Calculated properties

Within r2SCAN+rVV10, the band of the bend of OH bonded to Si (the lower in wavenumber of 2 such; one mode per cell) at the reacting site after the step Mg-O-H* + Hf(NMe2)4 → Mg-O-Hf(NMe2)3* + HNMe2 (earlier: MgCp2 binds at O-H and loses Cp as CpH, then H2O replaces the grafted group's Cp with OH, releasing CpH) on α-cristobalite SiO₂(101) surface with 4.9 single silanol groups per nm² (cell area 1.6 nm²) (remark: such values missed their lab check in r2SCAN+rVV10; the product may have lower forms) is found to have a harmonic frequency of 1010 cm^-1 and an ω_harm (D in place of H) of 773 cm^-1.